Calculated properties

compound  system  functional  remark  total Bader charge of the atoms that came from the gas (with the products adsorbed) [e]
unpassivated In0.5Ga0.5As(110) surface  etch step *AsH + HF(g) → F (on 1 Ga) + *AsH-H (HF splitting its H-F bond; once the site has reacted with 1 HF), 1.46 nm² cell  r2SCAN+rVV10  the alloy is an ordered stand-in; charges from the smooth valence density  -0.88